Simulation summary

- monoclinic HfO2 (P21/c), vacancy of O, charge -1, spin 1/2, on the O site with 4 Hf at a mean 2.20 Å, about C1 symmetry, nucleus: O with 4 Hf at 2.12 to 2.24 Å, 3.91 Å from the atom with the most spin: HSE06 hybrid DFT N_p↑ − N_p↓ in the atom's PAW sphere 0.013 electrons